DFT results

We ran OFR2 on Pb(W) in tungsten digermanide (I4/mmm) (11.1% Pb) and found that its electronic density of states near the Fermi level (within about 0.4 eV) is 0.286 states/eV per atom.
When V(Au)^{0} (site 1 of 4) in ZnAu9Mg2 (P4/mmm) (24-atom cell) is calculated with BEEF-vdW, the electronic density of states near the Fermi level (within about 0.4 eV) is 0.270 states/eV per atom.
We ran DFT-r2SCAN on Ga(Sn) in SnLa4Sb2 (I-42d) (1 in 4) and found that its electronic density of states near the Fermi level (within about 0.4 eV) is 0.850 states/eV per atom.
We ran SOGGA on a vanadium atom occupying a Ti lattice site in Co3Ti2Y (P4/mmm) (1 in 8) and found that its electronic density of states near the Fermi level (within about 0.4 eV) is 1.001 states/eV per atom, its degree of spin polarisation around EF is 3.18 %, its total spin moment ms of the cell is 6.54 μ_B and its largest local spin magnetic moment μ_spin is 0.814 μ_B.
We ran rev-vdW-DF2 on N(i)^{0} in Cu3Pd (P63/mmc) (24-atom cell) and found that its electronic density of states near the Fermi level (within about 0.4 eV) is 0.345 states/eV per atom.
When BiPdBaSb (P21/m) is calculated with HISS, the electronic density of states near the Fermi level (within about 0.4 eV) is 0.315 states/eV per atom.
We ran DFT-PBEsol on Ru4IrNi2 (P3m1) and found that its electronic density of states near the Fermi level (within about 0.4 eV) is 1.147 states/eV per atom, its shear modulus (VRH average) is 144.5 GPa, its Hill-averaged Young's modulus is 375.9 GPa, its C11 is 543.5 GPa, its C12 is 215.2 GPa and its C13 is 187.5 GPa.
We ran rVV10 on 1T-vanadium(IV) sulfide and found that its electronic density of states near the Fermi level (within about 0.4 eV) is 0.619 states/eV per atom, its degree of spin polarisation around EF is 12.40 % and its largest local spin magnetic moment μ_spin is 0.594 μ_B.
We ran HISS+SOC on Cu3Ba4O6Se (Im-3m) and found that its electronic density of states near the Fermi level (within about 0.4 eV) is 0.130 states/eV per atom.
When P(Ge) in Si4C3Ge (Amm2) (1 in 4) is calculated with MS2, the electronic density of states near the Fermi level (within about 0.4 eV) is 0.086 states/eV per atom.
When Hf(Zr) (site 2 of 2) in GaZr4N2S (P-6m2) (1 in 16) is calculated with r²SCAN+SOC, the electronic density of states near the Fermi level (within about 0.4 eV) is 0.384 states/eV per atom.
We ran DFT-HSE06 on V(Ti)^{0} (next to 1 C and 5 N) in NbTi2CN2 (I4mm) (54-atom cell) and found that its electronic density of states near the Fermi level (within about 0.4 eV) is 0.260 states/eV per atom.
When Ga substituting for Co in Mn7Co (Fm-3m) (1 in 4) is calculated with DFT-r2SCAN (remark: doubtful: the cells may be in different spin or electronic states, so their differences needn't come from the stated change), the electronic density of states near the Fermi level (within about 0.4 eV) is 0.605 states/eV per atom, the degree of spin polarisation around EF is -27.03 % and the total spin moment ms of the cell is 9.328 μ_B.
We ran MS-B86bl on V(Co)^{0} in Co2TiB4 (Immm) (35-atom cell) and found that its electronic density of states near the Fermi level (within about 0.4 eV) is 0.402 states/eV per atom.
We ran DFT-r2SCAN on V(Ag)^{0} in Ga4Zn7Ag (P-3m1) (48-atom cell) and found that its electronic density of states near the Fermi level (within about 0.4 eV) is 0.301 states/eV per atom.
We ran vdW-DF-C09 on Zr(Ca) in In3RhCa2 (R-3m) (1 in 8) and found that its electronic density of states near the Fermi level (within about 0.4 eV) is 0.584 states/eV per atom.
We ran TM on Ag(Cu) in CuAuCa2 (P4/mmm) (1 in 8) and found that its electronic density of states near the Fermi level (within about 0.4 eV) is 0.644 states/eV per atom.
When As(S) (site 1 of 8) in MoW2TaS8 (Cm) (1 in 32) is calculated with rVV10 (remark: doubtful: it relaxed to a cell whose proportions differ from the given one's by over 8%), the electronic density of states near the Fermi level (within about 0.4 eV) is 0.389 states/eV per atom.
We ran r²SCAN+D3(BJ) on W substituting for Zr in ScZrGa4 (F-43m) (1 in 4) and found that its electronic density of states near the Fermi level (within about 0.4 eV) is 0.338 states/eV per atom.
We ran DFT-HSE06 on a neutral Y-on-Sr antisite in SrMg2Y (P4/mmm) (32-atom cell) and found that its electronic density of states near the Fermi level (within about 0.4 eV) is 0.768 states/eV per atom.
We ran r²SCAN+rVV10 on Li substituting for Ni in NiCuSn2 (Pmma) (1 in 8) and found that its electronic density of states near the Fermi level (within about 0.4 eV) is 0.437 states/eV per atom.
When Bi substituting for Sn (site 1 of 2) in a sheet of Sn3Se4 (1 in 12) is calculated with DFT (LDA) (remark: doubtful: the cells may differ in a second way, such as a distortion that only some of them made, so their differences needn't come from the stated change), the electronic density of states near the Fermi level (within about 0.4 eV) is 0.454 states/eV per atom.
When Zn4Mg6Sr (P-6m2) is calculated with DFT-HSE06, the electronic density of states near the Fermi level (within about 0.4 eV) is 0.327 states/eV per atom.
We ran DFT-r2SCAN on Pt(Si) in Mn5Si3-type pentatitanium trisilicide (1 in 12) and found that its electronic density of states near the Fermi level (within about 0.4 eV) is 0.714 states/eV per atom.